Calculated properties

[PBEsol ΔSCF on r²SCAN+rVV10 geometries] hydroxylated m-HfO₂(1̄11) slab with 2.3 singly coordinated and 2.3 bridge-bonded OH groups per nm² of surface, surface O atom (bonded to 3 Hf, and to Mo of the adsorbate; 1.1 Å below the adsorbate-free surface's top heavy atom) beside the adsorbed product of the step O-MoCl4* + H2O → O-MoCl3(OH)* + HCl (earlier: MoCl5 binds at O-H and loses Cl as HCl), coverage 0.76 per nm² (remark: its lab check passed, but had no case like this; the product may have lower forms): binding energy E_b of the oxygen 1s level with respect to the vacuum level of the surface without adsorbates (calibrated to one measured line) = 535.88 eV, O 1s CLS relative to the substrate component = 0.54 eV
[PBEsol ΔSCF on r²SCAN+rVV10 geometries] α-cristobalite SiO2(101) with 4.9 single silanols per nm², surface O atom (bonded to Si, and to Fe of the adsorbate; 0.4 Å below the adsorbate-free surface's top heavy atom) beside the adsorbed product of the step O-Fe(C5H5)* + H2S → O-Fe(SH)* + CpH (earlier: FeCp2 binds at O-H and loses Cp as CpH), coverage 0.61 per nm² (remark: its lab check passed, but had no case like this; the product may have lower forms): binding energy E_b of the oxygen 1s level with respect to the vacuum level of the surface without adsorbates (calibrated to one measured line) = 536.67 eV, O 1s CLS relative to the substrate component = -1.27 eV